Calculated properties

According to DFT (r2SCAN), BaRu₂AsP [I4mm] has a shear modulus of 46.8 GPa, an elastic modulus (E) of 120 GPa, a Poisson's coefficient ν of 0.28, a crystal density of 7.15 g/cm3, a B of 84.8 GPa and a universal anisotropy index A^U of 1.2.